DFT results

compound  case  functional  vibrational frequency of B in the fixed host (lower of two modes across the path) [cm⁻¹]  vibrational frequency of B in the fixed host (higher of two modes across the path) [cm⁻¹]
transition state of boron in-diffusion at the (10-10) surface of ruthenium  B coverage 1.4 atoms/nm², between the most stable surface site and the most stable subsurface site up to 2.15 Å deep  rev-vdW-DF2  442  657